KSbS₂ (C2/c, No. 15) by an optimally tuned hybrid (PBE-based) → tuned short-range Fock exchange fraction α 27.3 %, ⟨r²⟩ − ⟨r⟩² of the Wannier function used for tuning 2.02 Å²
CsK₂BiF₆ (Pmmm, No. 47) by an optimally tuned hybrid (PBE-based) → tuned short-range Fock exchange fraction α 39.5 %, ⟨r²⟩ − ⟨r⟩² of the Wannier function used for tuning 0.85 Å²
3R-CuInO₂ by an optimally tuned hybrid (PBE-based) → tuned short-range Fock exchange fraction α 26.7 %, ⟨r²⟩ − ⟨r⟩² of the Wannier function used for tuning 1.08 Å²
ScTaO₂F₄ (Amm2, No. 38) by an optimally tuned hybrid (PBE-based) → tuned short-range Fock exchange fraction α 26.2 %, ⟨r²⟩ − ⟨r⟩² of the Wannier function used for tuning 1.02 Å²
KInO₂ (P6₃/mmc, No. 194) by an optimally tuned hybrid (PBE-based) → tuned short-range Fock exchange fraction α 23.2 %, ⟨r²⟩ − ⟨r⟩² of the Wannier function used for tuning 1.26 Å²
PbLaAlS₄ (P2₁, No. 4) by an optimally tuned hybrid (PBE-based) → tuned short-range Fock exchange fraction α 27.5 %, ⟨r²⟩ − ⟨r⟩² of the Wannier function used for tuning 2.96 Å²
ThWO₄(TeO₃) (P2₁/c, No. 14) by an optimally tuned hybrid (PBE-based) → tuned short-range Fock exchange fraction α 23.7 %, ⟨r²⟩ − ⟨r⟩² of the Wannier function used for tuning 1.28 Å²
Al2TeO6 (P42/mnm) by an optimally tuned hybrid (PBE-based) → tuned short-range Fock exchange fraction α 29.6 %, ⟨r²⟩ − ⟨r⟩² of the Wannier function used for tuning 0.83 Å²
BiScKr₂F₆ (Fm-3m, No. 225) by an optimally tuned hybrid (PBE-based) → tuned short-range Fock exchange fraction α 60.0 %, ⟨r²⟩ − ⟨r⟩² of the Wannier function used for tuning 1.27 Å²
LiScIn₂Cl₆ (Fm-3m, No. 225) by an optimally tuned hybrid (PBE-based) → tuned short-range Fock exchange fraction α 56.2 %, ⟨r²⟩ − ⟨r⟩² of the Wannier function used for tuning 2.11 Å²
KTlCl₂ (Fm-3m, No. 225) by an optimally tuned hybrid (PBE-based) → tuned short-range Fock exchange fraction α 40.1 %, ⟨r²⟩ − ⟨r⟩² of the Wannier function used for tuning 2.47 Å²
Li2Te (F-43m) by an optimally tuned hybrid (PBE-based) → tuned short-range Fock exchange fraction α 38.5 %, ⟨r²⟩ − ⟨r⟩² of the Wannier function used for tuning 2.96 Å²
Sc₃Ga₅O₁₂ (Pm, No. 6) by an optimally tuned hybrid (PBE-based) → tuned short-range Fock exchange fraction α 26.7 %, ⟨r²⟩ − ⟨r⟩² of the Wannier function used for tuning 0.99 Å²
Cs2HfCl6 (Fm-3m) by an optimally tuned hybrid (PBE-based) → tuned short-range Fock exchange fraction α 44.3 %, ⟨r²⟩ − ⟨r⟩² of the Wannier function used for tuning 1.99 Å²
Na₃Li₂ReO₆ (C2/m, No. 12) by an optimally tuned hybrid (PBE-based) → tuned short-range Fock exchange fraction α 22.1 %, ⟨r²⟩ − ⟨r⟩² of the Wannier function used for tuning 2.89 Å²